Computed values

crystal; symmetry; case; method; remark; result
Mg5In; Amm2; (100)-oriented surface, 4.8-Å-thick slab; HSE03; doubtful: it includes the strain energy of another functional's geometry; surface energy 0.7 J/m²
alpha-ferrous sulfate; -; neutral Vac_O center (2-fold site), 36-atom supercell, elemental reference states; r²SCAN+rVV10; doubtful: it includes the strain energy of another functional's geometry; defect formation energy 2.9 eV
Ca2ScPt7P3; I-4m2; neutral Ne interstitial, 26-atom cell; BEEF-vdW; -; density of states within about 0.4 eV of the Fermi level 0.330 states/eV per atom
SrLaZn2Si2; P-3m1; (11-20)-oriented surface, 10.5-Å-thick slab; HSE06; -; work function 3.4 eV
NbMo5PtAg; Pmm2; Au_Ag center, substitution level 1/4; HSE06; -; density of states within about 0.4 eV of the Fermi level 0.756 states/eV per atom
WAl5; P6322; Zn substituting for Al (site 1 of 3), 1 in 40; GGA-PBEsol; -; substitution energy 0.5 eV
HfSn3S4Se4; P1; Cl_S center (site 1 of 3), substitution level 1/12; r²SCAN+D3(BJ); -; substitution energy -0.8 eV
Ru4Ir4Co; I4/mmm; -; HSE06; doubtful: it includes the strain energy of another functional's geometry; energy of formation 0.1 eV per atom
2H-indium arsenide; -; Ta_In center, x_Ta = 6.25%; AM05; -; "net spin moment of the cell 1.926 μB; largest spin moment on one atom 1.196 μB"
Ta4GeS7; Cm; near configuration; HSE06; doubtful: it includes the strain energy of another functional's geometry; interaction energy of the pair (negative for attraction) -1.653 eV
K2NaGaI4; P2/m; -; GGA-PBEsol; -; bulk modulus 15 GPa
V3Pd5; Cmmm; Ti_V center (next to 8 Pd and 4 V), substitution level 1/12; optPBE-vdW; doubtful: it includes the strain energy of another functional's geometry; substitution energy -0.5 eV
Ba2Sn3S8; C2/m; Br_S center (site 2 of 3), substitution level 1/16; r²SCAN; -; "lattice constant a 15.07 Å; lattice constant b 7.882 Å; lattice constant c 6.572 Å; mean distance from the doped site to its 2 nearest neighbours 2.950 Å; change in volume per atom 1.928 %"
RuNiAl12; Amm2; neutral Ni_i center, 28-atom supercell, elemental reference states; LAK; doubtful: it includes the strain energy of another functional's geometry; defect formation energy -0.5 eV
Y2BiTe; R-3m; I substituting for Te, 1 in 7; r²SCAN; -; "lattice constant a 4.435 Å; lattice constant c 21.60 Å; mean distance from the doped site to its 6 nearest neighbours 3.323 Å; change in volume per atom 0.568 %"
ScZrZn2; Fm-3m; -; r²SCAN+SOC; -; volume 18 Å³ per atom
AgHS; Aem2; sheet, 4 layers; HISS; -; theoretical band gap 2.9 eV
Zr6V5BiC2; R3m; dopants far apart; optB88-vdW; doubtful: it includes the strain energy of another functional's geometry; interaction energy of the pair (negative for attraction) 0.517 eV
Nb3TiC2Ge2; P3m1; (11-20)-oriented surface, 6.3-Å-thick slab; HSE12s; -; work function 4.0 eV
NbSe2H; R3m; -; LDA; -; volume 16 Å³ per atom
Sc6Ir5Pt; Cmmm; (010) surface, 6.6 Å film; HSE06; -; theoretical band gap 0.0 eV
LaY3In2; Pmc2_1; (110)-oriented surface, 14.0-Å-thick slab; HSE12; -; density of states within about 0.2 eV of the Fermi level 0.543 states/eV per atom
A15 Mo3Ir; -; -; OFR2; -; density of states within about 0.4 eV of the Fermi level 1.117 states/eV per atom
K2ZnTe2; C2/c; neutral Te-on-Zn antisite, 30-atom cell, from the pure elements; r²SCAN; -; defect formation energy 2.3 eV
SrCa2NSb; P4/mmm; -; PET-OMat-S (machine-learned potential); -; "elastic constant C44 40.04 GPa; Poisson's ratio (Hill average) 0.171; longitudinal speed of sound in a polycrystal 5.245 km/s; transverse speed of sound in a polycrystal 3.303 km/s; elastic Debye temperature 370.4 K"
NaMg2AlS4; I-42m; neutral Vac_Na center, supercell of 64 atoms; r²SCAN; -; "mean outward shift of the defect site's first shell of neighbours -0.086 Å; largest shift of a host atom 0.105 Å"
B4CO4; I-4; -; r²SCAN; -; mean electron mass 0.54 electron masses
Ni5InP; P4/mmm; neutral In vacancy, 28-atom cell, from the pure elements; MACE-MPA-0 (machine-learned potential); -; defect formation energy 2.7 eV
YRhGa; Pnma; (010)-oriented surface, 4.3-Å-thick slab; GGA-PBEsol; -; work function 3.6 eV
Ir4NiCuGa2; P4/mmm; Fe_Ni center, substitution level 1/4; GGA-PBEsol; -; substitution energy -0.4 eV
Au4GeSb3; Pm-3m; neutral Sb_Ge center, supercell of 32 atoms; r²SCAN; -; "mean outward shift of the defect site's first shell of neighbours 0.104 Å; largest shift of a host atom 0.104 Å"
Au4Al3; I4/mmm; (110)-oriented surface, 4.9-Å-thick slab; r²SCAN; -; theoretical band gap 0.0 eV